First-principles data

1. tetragonal HgSnSeTe (P4/mmm): PET-OMat-S (machine-learned potential) volume 28.7 Å3/atom
2. orthorhombic W$_4$Mo$_3$ (Fmmm), under biaxial strain of +1% in the (001) plane: LAK volume 16.6 Å3/atom